Computed values

According to DFT-r2SCAN, delafossite AgRhO2 in R-3m has a formation energy of -0.7 eV atom⁻¹. According to DFT-r2SCAN, Ni5 Si2 Zn4 in Immm has a formation energy of -0.3 eV atom⁻¹. At the DFT-r2SCAN level, Hf1 Pt3 in P6₃/mmc shows a formation energy of -1.1 eV atom⁻¹. According to DFT-r2SCAN, Sb1 Th1 Zr1 in P4/nmm has a formation energy of -0.8 eV atom⁻¹.